Computed values

O8 Si1 Ti3 in P3m1 by rigid-ion Morse (force field) (remark: doubtful: the cell and its end members may not have kept one structure) → enthalpy of mixing ΔH_mix from the P63/mmc end members SiO₂ and TiO₂ 21.09 meV/atom
O8 Si3 Ti1 in P3m1 by HSE06 (remark: doubtful: the cell and its end members may not have kept one structure) → enthalpy of mixing ΔH_mix from the P63/mmc end members SiO₂ and TiO₂ 23.84 meV/atom